Simulation summary

Task: estimate the harmonic transition-state theory on r2SCAN+rVV10//rev-vdW-DF2 result for breakdown of CH2CO already adsorbed on cobalt (0001) into CH2* and CO* (remark: the same calculation in rev-vdW-DF2 missed its lab check on barriers).
Answer: log₁₀(k_−1/s⁻¹), reverse step, per site with θ = 1 for each reacting adsorbate, T = 300 °C 8.0 and log10 of the reactive sticking coefficient at 300 °C 0.0

Q: What does harmonic transition-state theory on optB88-vdW//rev-vdW-DF2 give for the dissociation step Mo(CO)6(a) → Mo(CO)5(a) + CO(a) on the Si-terminated (10-11) slab of hexagonal MoSi2 (remark: the same calculation in rev-vdW-DF2 missed its lab check on barriers; the surface itself rearranges)?
A: The log₁₀(k_−1/s⁻¹), reverse step, per site with θ = 1 for each reacting adsorbate, T = 300 °C is -5.5.

Task: estimate the harmonic transition-state theory on optB88-vdW//rev-vdW-DF2 result for the NbCl* + H* → Nb* + HCl* step on the Si-terminated (10-12) facet of NbSi2 (remark: the same calculation in rev-vdW-DF2 missed its lab check on barriers; the surface itself rearranges).
Answer: log₁₀(k_−1/s⁻¹), reverse step, per site with θ = 1 for each reacting adsorbate, T = 300 °C 9.2

Task: estimate the harmonic transition-state theory on rev-vdW-DF2 result for SiClI2* dissociation to SiClI* + I* on Ni-terminated δ-Ni2Si(100) (cell axes ordered b < a < c) (remark: this method missed its lab check on barriers; an adsorbate has partly split; the path may not begin at the reactant's pose; no saddle was found on the path).
Answer: log₁₀(k_−1/s⁻¹), reverse step, per site with θ = 1 for each reacting adsorbate, T = 300 °C 6.8